α-Al₂O₃, interstitial vanadium diffusion, path: the lowest for long-range travel along one line, charge +2 | r2SCAN meta-GGA (remark: a rival form or path lies close; the supercell may bias an open shell's anisotropy; not checked against measurements) | E_m(ΔV/V_0 = -1.5%, hydrostatic strain) 3.625 eV | E_m(ΔV/V_0 = +1.5%, hydrostatic strain) 3.274 eV | E_m at -2% biaxial (001) in-plane strain 3.654 eV | E_m at +2% biaxial (001) in-plane strain 3.159 eV | lowest migration barrier over all orientations with uniaxial stress along [100] giving -1% strain 3.467 eV | lowest migration barrier over all orientations with uniaxial stress along [100] giving +1% strain 3.387 eV
anatase TiO₂ in I4₁/amd, no. 141, Beᵢ migration, path: the lowest for long-range travel, charge +2 | r2SCAN meta-GGA (remark: not checked against measurements) | E_m(ΔV/V_0 = -1.5%, hydrostatic strain) 1.232 eV | E_m(ΔV/V_0 = +1.5%, hydrostatic strain) 1.247 eV | E_m at -2% biaxial (001) in-plane strain 1.498 eV | E_m at +2% biaxial (001) in-plane strain 0.914 eV | lowest migration barrier over all orientations with uniaxial stress along [100] giving -1% strain 1.273 eV | lowest migration barrier over all orientations with uniaxial stress along [100] giving +1% strain 1.148 eV
Cu2O in Pn-3m, Ni migration by the interstitial mechanism, path: the lowest for long-range travel, charge +1 | r2SCAN meta-GGA (remark: a rival form or path lies close; the supercell may bias an open shell's anisotropy; a doubtful electronic state; not checked against measurements) | E_m(ΔV/V_0 = -1.5%, hydrostatic strain) 0.497 eV | E_m(ΔV/V_0 = +1.5%, hydrostatic strain) 0.637 eV | activation energy for migration in the most favorable orientation, (001) biaxial strain of -2% 0.512 eV | activation energy for migration in the most favorable orientation, (001) biaxial strain of +2% 0.525 eV | lowest migration barrier over all orientations with uniaxial stress along [110] giving -1% strain 0.552 eV | lowest migration barrier over all orientations with uniaxial stress along [110] giving +1% strain 0.547 eV
body-centered cubic Ta, diffusion of tantalum-site titanium via tantalum vacancies, path: the lowest for long-range travel | DFT (PBEsol) (remark: a rival form or path lies close; this method missed its lab check) | E_m(ΔV/V_0 = -1.5%, hydrostatic strain) 0.740 eV | E_m(ΔV/V_0 = +1.5%, hydrostatic strain) 0.749 eV | activation energy for migration in the most favorable orientation, (110) biaxial strain of -2% 0.658 eV | activation energy for migration in the most favorable orientation, (110) biaxial strain of +2% 0.649 eV | lowest migration barrier over all orientations with uniaxial stress along [100] giving -1% strain 0.740 eV | lowest migration barrier over all orientations with uniaxial stress along [100] giving +1% strain 0.741 eV
zinc-blende InP in F-43m, no. 216, Pdᵢ migration, path: the lowest for long-range travel, charge 0 | r2SCAN meta-GGA (remark: this method missed its lab check) | E_m(ΔV/V_0 = -1.5%, hydrostatic strain) 0.589 eV | E_m(ΔV/V_0 = +1.5%, hydrostatic strain) 0.582 eV | activation energy for migration in the most favorable orientation, (001) biaxial strain of -2% 0.565 eV | activation energy for migration in the most favorable orientation, (001) biaxial strain of +2% 0.556 eV | lowest migration barrier over all orientations with uniaxial stress along [110] giving -1% strain 0.565 eV | lowest migration barrier over all orientations with uniaxial stress along [110] giving +1% strain 0.564 eV
cubic BN in F-43m, no. 216, Mnᵢ migration, path: the lowest for long-range travel, charge +2 | r2SCAN meta-GGA (remark: a change of spin could lower the barrier; a rival form or path lies close; a doubtful electronic state; not checked against measurements) | E_m(ΔV/V_0 = -1.5%, hydrostatic strain) 2.844 eV | E_m(ΔV/V_0 = +1.5%, hydrostatic strain) 2.720 eV | activation energy for migration in the most favorable orientation, (001) biaxial strain of -2% 2.805 eV | activation energy for migration in the most favorable orientation, (001) biaxial strain of +2% 2.559 eV | lowest migration barrier over all orientations with uniaxial stress along [110] giving -1% strain 2.766 eV | lowest migration barrier over all orientations with uniaxial stress along [110] giving +1% strain 2.758 eV
cubic ZnS, Laᵢ migration, path: the lowest for long-range travel, charge +3 | r2SCAN meta-GGA (remark: it may have changed its form; not checked against measurements) | E_m(ΔV/V_0 = -1.5%, hydrostatic strain) 0.918 eV | activation energy for migration in the most favorable orientation, (001) biaxial strain of +2% 0.838 eV | lowest migration barrier over all orientations with uniaxial stress along [110] giving +1% strain 0.873 eV
baddeleyite (ZrO₂), diffusion of oxygen-site fluorine via oxygen vacancies, path: the lowest for long-range travel within one plane, charge +1 | r2SCAN meta-GGA (remark: a rival form or path lies close; not checked against measurements) | E_m(ΔV/V_0 = -1.5%, hydrostatic strain) 2.441 eV | E_m(ΔV/V_0 = +1.5%, hydrostatic strain) 2.456 eV | E_m at -2% biaxial (001) in-plane strain 2.399 eV | E_m at +2% biaxial (001) in-plane strain 2.417 eV | E_m under [100] uniaxial stress at -1% strain 2.450 eV | E_m under [100] uniaxial stress at +1% strain 2.430 eV
cubic MgO in Fm-3m, no. 225, Pdᵢ migration, path: the lowest for long-range travel, charge +2 | r2SCAN meta-GGA (remark: a doubtful electronic state; not checked against measurements) | E_m(ΔV/V_0 = -1.5%, hydrostatic strain) 0.879 eV | E_m(ΔV/V_0 = +1.5%, hydrostatic strain) 0.921 eV | activation energy for migration in the most favorable orientation, (001) biaxial strain of -2% 0.958 eV | lowest migration barrier over all orientations with uniaxial stress along [110] giving -1% strain 0.995 eV
α-BeO, diffusion of oxygen-site fluorine via oxygen vacancies, path: the lowest for long-range travel within one plane, charge +1 | r2SCAN meta-GGA (remark: a rival form or path lies close; not checked against measurements) | E_m(ΔV/V_0 = -1.5%, hydrostatic strain) 4.537 eV | E_m(ΔV/V_0 = +1.5%, hydrostatic strain) 4.360 eV | E_m at -2% biaxial (001) in-plane strain 4.689 eV | E_m at +2% biaxial (001) in-plane strain 4.238 eV | lowest migration barrier over all orientations with uniaxial stress along [100] giving -1% strain 4.457 eV | lowest migration barrier over all orientations with uniaxial stress along [100] giving +1% strain 4.388 eV